Simulation summary

r²SCAN predicts that Sr₂AmVO₆ [No. 225] has a ⟨q_Bader⟩(Sr) of 1.64 e, a ⟨q_Bader⟩(Am) of 2.15 e, a ⟨q_Bader⟩(V) of 2.29 e and a ⟨q_Bader⟩(O) of -1.29 e. r²SCAN gives RbLi₃Cd₄F₁₂ [No. 204] a ⟨q_Bader⟩(Rb) of 0.89 e, a ⟨q_Bader⟩(Li) of 0.93 e, a ⟨q_Bader⟩(Cd) of 1.50 e and a ⟨q_Bader⟩(F) of -0.80 e. r²SCAN gives SrPtCuSb₂ [No. 129] a ⟨q_Bader⟩(Sr) of 1.45 e, a ⟨q_Bader⟩(Pt) of -1.20 e, a ⟨q_Bader⟩(Cu) of -0.09 e and a ⟨q_Bader⟩(Sb) of -0.08 e. r2SCAN+rVV10 predicts that SrCaSb₄ [No. 6] has a ⟨q_Bader⟩(Sr) of 1.38 e, a ⟨q_Bader⟩(Ca) of 1.40 e and a ⟨q_Bader⟩(Sb) of -0.69 e. r2SCAN+rVV10 gives C₇H₅ONS [No. 4] a ⟨q_Bader⟩(C) of 0.22 e, a ⟨q_Bader⟩(H) of 0.16 e, a ⟨q_Bader⟩(O) of -1.14 e, a ⟨q_Bader⟩(N) of -1.32 e and a ⟨q_Bader⟩(S) of 0.08 e. r²SCAN predicts that H-LaBO3 [P21/m] has a ⟨q_Bader⟩(La) of 2.27 e, a ⟨q_Bader⟩(B) of 2.40 e and a ⟨q_Bader⟩(O) of -1.55 e. r2SCAN+rVV10 predicts that Pt2CrSe6 [C2/m] has a ⟨q_Bader⟩(Pt) of 0.17 e, a ⟨q_Bader⟩(Cr) of 1.22 e and a ⟨q_Bader⟩(Se) of -0.26 e. r2SCAN+rVV10 gives FrK₂Ag₃Sb₂ [No. 166] a ⟨q_Bader⟩(Fr) of 0.70 e, a ⟨q_Bader⟩(K) of 0.77 e, a ⟨q_Bader⟩(Ag) of -0.23 e and a ⟨q_Bader⟩(Sb) of -0.78 e. r2SCAN+U gives Ca2CoScO6 [P21/c] a ⟨q_Bader⟩(Ca) of 1.60 e, a ⟨q_Bader⟩(Co) of 1.83 e, a ⟨q_Bader⟩(Sc) of 2.05 e and a ⟨q_Bader⟩(O) of -1.18 e. r²SCAN gives Sc₅Pt₄Al [No. 123] a ⟨q_Bader⟩(Sc) of 1.62 e, a ⟨q_Bader⟩(Pt) of -1.77 e and a ⟨q_Bader⟩(Al) of -1.04 e. r²SCAN predicts that Y2Pd3PtIn2 [P3m1] has a ⟨q_Bader⟩(Y) of 1.78 e, a ⟨q_Bader⟩(Pd) of -0.96 e, a ⟨q_Bader⟩(Pt) of -1.44 e and a ⟨q_Bader⟩(In) of 0.37 e. r2SCAN+rVV10 predicts that tantalum(IV) telluride (TaTe₂) [No. 166] has a ⟨q_Bader⟩(Ta) of 1.31 e and a ⟨q_Bader⟩(Te) of -0.66 e. r²SCAN gives Li₂BaMg₂Si₂ [No. 166] a ⟨q_Bader⟩(Li) of 0.84 e, a ⟨q_Bader⟩(Ba) of 1.23 e, a ⟨q_Bader⟩(Mg) of 1.48 e and a ⟨q_Bader⟩(Si) of -2.94 e. r²SCAN gives La₆Ag₃Al [No. 11] a ⟨q_Bader⟩(La) of 0.98 e, a ⟨q_Bader⟩(Ag) of -1.43 e and a ⟨q_Bader⟩(Al) of -1.63 e. r²SCAN gives Hf2Nb2Au [I4/mmm] a ⟨q_Bader⟩(Hf) of 1.08 e, a ⟨q_Bader⟩(Nb) of -0.26 e and a ⟨q_Bader⟩(Au) of -1.65 e. r²SCAN predicts that CaMgNi [No. 189] has a ⟨q_Bader⟩(Ca) of 1.26 e, a ⟨q_Bader⟩(Mg) of 1.19 e and a ⟨q_Bader⟩(Ni) of -2.45 e.